Calculated properties

crystal & theory & remark & out-of-plane ε∞ of the film \\
\hline
film of pyrochlore La2Zr2O7(110) on cubic Ir(110) & r2SCAN+rVV10 & this method missed its lab check & 4.48 \\
film of epitaxial Sr0.25Ba0.75O on Si(001), with 4 added O atoms & r2SCAN+rVV10 & not checked against measurements & 3.88 \\
film of cubic SiC2N4(100) (distorted by relaxation) on cubic Fe(100) & r2SCAN+rVV10 & this method missed its lab check & 2.37 \\
film of SiO2(101) (P4_12_12) on 1L-ZrS2 & r2SCAN+rVV10 & this method missed its lab check & 2.26 \\
Cm ScAl3N4(010) on Fm-3m Pt(111) & r2SCAN+rVV10 & this method missed its lab check & 4.81 \\
Pca21 ZrO2(100) on Fm-3m TaC(100) & r2SCAN+rVV10 & this method missed its lab check & 4.91 \\
film of hexagonal BeO(11-20) on cubic TaC(100) & r2SCAN+rVV10 & this method missed its lab check & 2.95 \\
P3121 GeO2(10-10) on Fm-3m Pd(111) & r2SCAN+rVV10 & this method missed its lab check & 2.99 \\
film of zircon-type HfSiO4(101) on cubic CoSi2(110) & r2SCAN+rVV10 & this method missed its lab check & 3.77 \\
I-42d SiO2(100) on monolayer MoSe2 & r2SCAN+rVV10 & this method missed its lab check & 2.20 \\
film of monoclinic Ta2O5(100) on fcc Rh(111) & r2SCAN+rVV10 & this method missed its lab check & 5.13 \\
film of ferroelectric orthorhombic ZrO2(110) on cubic CoSi2(110) & r2SCAN+rVV10 & this method missed its lab check & 5.11 \\
Pbca HfO2(011) on Fm-3m Ag(111) & r2SCAN+rVV10 & this method missed its lab check & 4.80 \\
film of ferroelectric orthorhombic HfO2(110) on cubic FeCo(110) & r2SCAN+rVV10 & this method missed its lab check & 4.78 \\
R-3c Ga2O3(0001) on Fm-3m Cu(111) & r2SCAN+rVV10 & this method missed its lab check & 3.95 \\
I41/amd HfSiO4(110) on P-6m2 WC(10-11) & r2SCAN+rVV10 & this method missed its lab check & 3.67 \\
film of orthorhombic AlGaN2(110) on cubic Fe(110) & r2SCAN+rVV10 & this method missed its lab check & 4.76 \\
film of perovskite YScO3(001) on hexagonal WC(10-11) & r2SCAN+rVV10 & this method missed its lab check & 4.43 \\
film of cubic BaF2(111) on face-centered cubic Ag(111) & r2SCAN+rVV10 & this method missed its lab check & 2.30 \\
film of pyrochlore La2Zr2O7(110) on fcc Rh(110) & r2SCAN+rVV10 & this method missed its lab check & 4.48 \\
film of rhombohedral AlF3(01-12) on cubic TiC(100) & r2SCAN+rVV10 & this method missed its lab check & 1.98 \\
R-3c Al2O3(0001) on Im-3m Fe(111) & r2SCAN+rVV10 & this method missed its lab check & 3.09 \\
Pbam PbZrO3(001), distorted by relaxation, on Fm-3m Ag(100) & r2SCAN+rVV10 & this method missed its lab check & 5.73 \\
P63mc AlN(10-10) on Fm-3m NbN(100) & r2SCAN+rVV10 & this method missed its lab check & 4.20 \\
film of cubic BaF2(111) on fcc Pt(111) & r2SCAN+rVV10 & this method missed its lab check & 2.30 \\
epitaxial BaTiO3 on Si(001), with 4 added O atoms & r2SCAN+rVV10 & not checked against measurements & 4.96 \\
Pbca HfO2(010) on P63/mmc Ru(10-11) & r2SCAN+rVV10 & this method missed its lab check & 4.88 \\
film of rock-salt MgO(100) on hexagonal MoN(10-10) & r2SCAN+rVV10 & this method missed its lab check & 3.02 \\
film of tetragonal TeO2(101) on fcc Au(100) & r2SCAN+rVV10 & this method missed its lab check & 5.25 \\
film of trigonal Ca(OH)2(0001) on α-Al(111) & r2SCAN+rVV10 & this method missed its lab check & 2.49 \\
Pnma SrZrO3(010) on P63mc MoN(10-10) & r2SCAN+rVV10 & this method missed its lab check & 4.25 \\
film of cubic SrF2(111) on fcc Rh(111) & r2SCAN+rVV10 & this method missed its lab check & 2.18 \\